Calculated properties

AuGaSiO5 (space group P21/m) by DFT-r2SCAN -> crystal density 6.40 g/cm³, ΔE vs. competing phases 217 meV per atom, E_coh 4.75 eV/atom